Simulation summary

DFT-PBEsol gives a neutral Au_Pd center in BiSnAuPd (P3m1) (36-atom cell) a density of states within about 0.4 eV of the Fermi energy of 0.441 states/eV per atom.
HSEsol gives a neutral W vacancy (site 1 of 2) in W2Ru3Ir3 (Pm) (32-atom cell) a density of states within about 0.4 eV of the Fermi energy of 0.533 states/eV per atom.
DFT-r2SCAN predicts that Sc3As2Se (Immm) has an enthalpy of formation of -1.75 eV/atom.
r²SCAN+D3(BJ) predicts that a sheet of HfW2O8 (P-3m1) (3 layers) has an energy of cleavage of 0.56 J/m^2.
DFT-PBEsol predicts that SrBa2Sb2 (P-3m1) has a calculated energy band gap of 0.18 eV.
WC gives a ZnMg2Si(010) slab (Amm2) (9.7 Å film) (remark: doubtful) a density of states within about 0.2 eV of the Fermi energy of 0.314 states/eV per atom.
HSE12s gives the (11-20) facet of PbHfO3 (lead hafnate) (R-3) (8.5 Å film) an E_vac − E_VBM of 6.92 eV.
DFT-r2SCAN gives a (110) thin film of ZnYMgCa (about 10 Å thick, with Li for the outermost Ca) a density of states within about 0.2 eV of the Fermi energy of 0.718 states/eV per atom.
DFT-HSE06 predicts that a neutral Vac_Ir center in IrMoZrHf (F-43m) (32-atom cell) has a density of states within about 0.4 eV of the Fermi energy of 0.651 states/eV per atom.
DFT-PBEsol predicts that P substituting for N (site 1 of 2) in Zr3CN2 (P-6m2) (1 in 12) (remark: doubtful: the average over energy may be far from the value at the Fermi level itself, and can even change the other way) has a density of states within about 0.4 eV of the Fermi energy of 0.277 states/eV per atom.
DFT-r2SCAN predicts that ZnCd2Se3 (P3m1) has an average volume per atom of 26.7 Å3/atom.
vdW-DF3-opt1 predicts that Cd3HgSe3S (Amm2) (remark: doubtful: it includes the strain energy of another functional's geometry) has an energy relative to the composition-weighted average of Cd3HgS4 and Cd3HgSe4 in their Amm2 forms of 7.258 meV/atom.
PET-OMat-S (machine-learned potential) predicts that RbTl2ClBr2 (Cm) has an average volume per atom of 38.6 Å3/atom.
DFT (LDA) predicts that an Au_P center in Cu2AgPS4 (Pmn2_1) (1 in 4) has a calculated widest DOS gap near the Fermi level EF of 0.719 eV and a calculated highest occupied to lowest unoccupied eigenvalue gap of 0.000 eV.
HISS gives a MnK2I5(100) slab (I4mm) (8.3 Å film) a magnetization M of 0.50 μB per atom.
MACE-MPA-0 (machine-learned potential) predicts that a neutral O_i center in ZrScSi (P4/nmm) (24-atom cell, from the pure elements) has a defect formation enthalpy ΔHf of -4.39 eV.
DFT-PBEsol predicts that an Al4Ni2PtCo(110) slab (P4mm) (8.1 Å film) has a magnetization M of 0.04 μB per atom.
DFT-PBEsol gives Fe3Y2Si (P6_3/mmc) an a-axis length of 5.096 Å and a lattice constant c of 8.146 Å.
PBEsol+DMFT gives Cd-site vanadium in wurtzite cadmium telluride (P6_3mc) (1 in 18) a max. long-lived d moment (PM state) of 2.990 μB and a max. instantaneous d moment of 3.114 μB.
DFT-HSE06 gives a Ni2CeSi2(100) slab (I4/mmm) (4.0 Å film) a calculated energy band gap of 0.00 eV. In the lab, bulk Ni2CeSi2 (I4/mmm) shows a band gap of 0 eV (a metal, no gap).
DFT-r2SCAN gives a SnGaBa2As(010) slab (P2_1/m) (4.6 Å film) an E_vac − E_VBM of 3.50 eV.
DFT-r2SCAN gives a PtCo2Mo(100) slab (I-4m2) (5.5 Å film) a work function Φ of 4.68 eV.
r²SCAN+rVV10+SOC predicts that a Zr_Ca center (4-fold site) in Pd2Ca5 (P-1) (1 in 20) has a density of states within about 0.4 eV of the Fermi energy of 0.669 states/eV per atom.
PBEsol+SOC predicts that a B1 plutonium monoantimonide(001) slab (12.3 Å film) has a work function Φ of 4.09 eV.